Calculated properties

We ran r2SCAN on Zr3Si in P42/n and found that its elastic constant (C16) is -1.3 GPa. We ran r²SCAN shifted to the HSE06 gap + SOC on BiCsSn in P63mc, hexagonal and found that its refractive index at 589 nm (across c) is 3.74 and its refractive index at 589 nm (along c) is 3.21. When AlHfMn8Zr2 in P3m1, trigonal is calculated with r2SCAN, the mean Bader basin volume (Hf) is 15.6 Å³, the mean Bader basin volume (Zr) is 15.5 Å³, the mean Bader basin volume (Mn) is 15.7 Å³ and the mean Bader basin volume (Al) is 15.2 Å³. We ran r²SCAN+rVV10 on C12H21ClO3Sn2 in P-1 and found that its energy above hull is 150 meV/atom, its cohesive energy is 4.36 eV/atom, its density is 2.05 g/cm³ and its formation energy with spin-orbit coupling is -0.295 eV/atom. When BF3OSr in P21/c, monoclinic is calculated with r2SCAN, the elastic constant (C11) is 84.6 GPa, the elastic constant (C12) is 21.8 GPa, the elastic constant (C13) is 39.1 GPa, the elastic constant (C22) is 70.8 GPa, the elastic constant (C23) is 58.2 GPa and the elastic constant (C33) is 188 GPa. When Br6CsPaTl in P-31c, trigonal is calculated with r²SCAN+rVV10 shifted to the HSE06 gap, the refractive index at 589 nm (across c) is 1.81 and the refractive index at 589 nm (along c) is 1.77. When Ba5Sn4 in C2/m, monoclinic is calculated with r2SCAN, the volume is 41 Å³/atom. We ran r²SCAN+U on BaMnO4Rb in Pnma, orthorhombic and found that its electron effective mass is 3.80 m_e.